Calculated properties

ordered K0.5Na0.5HgCl3 (space group Pmn21, No. 31) by r²SCAN+rVV10 → formation energy -1.39 eV atom⁻¹
PaXeF9 (space group P1, No. 1) by r²SCAN+D4 → formation energy -2.50 eV atom⁻¹
Na2SnS3 (space group Cc, No. 9) by PBEsol → formation energy -0.81 eV atom⁻¹
La2Se3 (space group Pnma) by HSE06 → formation energy -2.29 eV atom⁻¹ [lab value: La2Se3 (cubic, I-43d): formation enthalpy = -933 kJ/mol (298 K)]
LiPbBr3 (space group Cmcm) by r²SCAN+rVV10 → formation energy -1.33 eV atom⁻¹
MgCu2-type SrAl2 (space group Fd-3m, No. 227) by PBE → formation energy -0.26 eV atom⁻¹
Cs2Fe2O3Se (space group R-3c) by r2SCAN → formation energy -1.57 eV atom⁻¹
C4H10O3Se3 (space group P1, No. 1) by r²SCAN+D3 → formation energy -0.27 eV atom⁻¹
Na4Ti11O24 (space group Amm2, No. 38) by r²SCAN+rVV10 → formation energy -3.13 eV atom⁻¹
SrP4O11 (space group C2, No. 5) by r2SCAN → formation energy -2.44 eV atom⁻¹
rock-salt neodymium nitride by r2SCAN → formation energy -1.60 eV atom⁻¹ [lab value: formation enthalpy = -73 kcal/mol, or -1.58 eV/atom (NaCl type)]
BeHPO4·5H2O (space group P1, No. 1) by r2SCAN → formation energy -1.43 eV atom⁻¹
W4Co4B3 (space group Pm, No. 6) by PBE → formation energy -0.23 eV atom⁻¹
RhTe6Br3 (space group R-3c, No. 167) by r²SCAN+D4 → formation energy -0.35 eV atom⁻¹
K6Au3Bi (space group Fm-3m, No. 225) by r2SCAN → formation energy -0.09 eV atom⁻¹
Tl-1201 (TlSr2CuO5) (space group P4/mmm, No. 123) by r2SCAN → formation energy -1.80 eV atom⁻¹